Computed values

## alpha-cristobalite SiO₂ (101) surface carrying 4.9 × 10¹⁴ single silanols/cm², band of the skeletal bend at CH bonded to two C and Hf (the lower in wavenumber of 2 such; 4 modes per cell) at the reacting site after the step O-H* + HfCp2Me2 → O-Hf(C5H5)2Me* + CH4, 1.6 nm² cell
DFT (PBEsol) results
remark: not checked against measurements; the product may have lower forms; rough, from few k-points
total in-plane IR intensity per cell (both components added): 2.7 km/mol

## aminated monoclinic HfO₂(001) with 3.8 bridging NH₂ and 3.8 bridging OH per nm², band of the umbrella of CH3 bonded to Si (3 modes per cell) at the reacting site after the step N-H* + SiMe3(NMe2) → N-SiMe3* + HNMe2, 1.1 nm² cell
r²SCAN+rVV10 results
remark: not checked against measurements; the product may have lower forms
surface-normal component of the infrared intensity per cell: 12 km/mol

## pristine Si(001)(2×1), band of the symmetric stretch of H bonded to Ge and Si (one mode per cell) at the reacting site after the step Ge2H6(g) → Ge2H5* + H* (at the two atoms of one dimer (bare Ge and bare Ge)), 2.4 nm² cell
rev-vdW-DF2 results
remark: not checked against measurements; the product may have lower forms
surface-normal component of the infrared intensity per cell: 2.9 km/mol

## β-Si3N4(0001) with 6.0 NH2 and 6.0 NH per nm², band of the C-C stretch of CH2 bonded to C and Si (mixed with the rock of CH3 bonded to C; C-C stretch of CH3 bonded to C; the lower in wavenumber of 2 such; one mode per cell) at the reacting site after the step N-H* + Si(nPr)Cl3 → N-Si(nPr)Cl2* + HCl, 1.5 nm² cell
DFT (PBEsol) results
remark: not checked against measurements; the product may have lower forms; rough, from few k-points
total in-plane IR intensity per cell (both components added): 23 km/mol

## amorphous InGaZnO₄ surface with 6.9 OH groups per nm², band of the O-H stretch of weakly hydrogen-bonded OH bonded to Ga (one mode per cell) at the reacting site before the step O-SiH2(NHtBu)* + H2O → O-SiH2(OH)* + tBuNH2 (earlier: SiH2(NHtBu)2 binds at O-H and loses NHtBu as tBuNH2), 1.2 nm² cell
rev-vdW-DF2 results
remark: not checked against measurements; one small patch, and a learned potential made the glass
surface-normal component of the infrared intensity per cell: 17 km/mol

## α-Al₂O₃(0001) (hydroxylated, bridging OH: 15.3 nm⁻²), band of the O-H stretch of weakly hydrogen-bonded OH bonded to two Al (2 modes per cell) at the reacting site after the step O-H* + HfCl4 → O-HfCl3* + HCl, 1.4 nm² cell
rev-vdW-DF2 results
remark: not checked against measurements; the product may have lower forms
surface-normal component of the infrared intensity per cell: 180 km/mol

## clean Ru(0001), band of the umbrella of CH3 bonded to In (2 modes per cell) at the reacting site after the step InMe3 → InMe2* + Me*, 1.0 nm² cell
rev-vdW-DF2 results
remark: not checked against measurements; the product may have lower forms
surface-normal component of the infrared intensity per cell: 18 km/mol

## hexagonal La₂O₃(0001) hydroxylated to 10.0 OH groups per nm², band of the Hf-O stretch of OH bonded to Hf and two La (mixed with the skeletal bend at La bonded to eight O; bend of OH bonded to three La; one mode per cell) at the reacting site before the step O-H* + O-HfCl3* → (O)2HfCl2* + HCl (earlier: HfCl4 binds at O-H and loses Cl as HCl), 1.2 nm² cell
rev-vdW-DF2 results
remark: not checked against measurements; one of several forms of this termination
surface-normal component of the infrared intensity per cell: 2.0 km/mol